an interstitial hydrogen impurity at the (110) twin plane of NiSi (MnP prototype) (boundary loaded with 1.47 solute atoms per nm²) was studied in r2SCAN meta-GGA, where its min. H-Ni interatomic distance, d_min equals 1.66 angstrom, its min. H-Si interatomic distance, d_min equals 1.88 angstrom, its Bader charge of the H solute equals -0.30 e and its additional expansion perpendicular to the boundary plane vs. the clean boundary equals 0.04 angstrom.
Within r2SCAN meta-GGA, H migration by the interstitial mechanism in Ni3Al (Pm-3m) (at the highest saddle for diffusion in three dimensions, H next to 2 Ni and 1 Al) (remark: run without spin, though r2SCAN would give the crystal moments) is found to have a closest H-Ni contact of 1.49 angstrom, a closest H-Al contact of 1.81 angstrom, a shortest distance from H to any Ni site of the undistorted host lattice of 1.34 angstrom and a H hop length of 2.48 angstrom.